Simulation summary

compound & space group & case & method & result \\
\hline
Hf6PtSn & P-3, #147 & +4.5% biaxial strain parallel to (0001) & DFT (r2SCAN) & density of states N(E) averaged over approximately EF ± 0.4 eV 0.802 states/eV per atom; direction-averaged in-plane stress σip (positive for tension) 8.341 GPa \\
As4Te3 & R-3m, #166 & - & rev-vdW-DF2 & density of states N(E) averaged over approximately EF ± 0.4 eV 0.211 states/eV per atom \\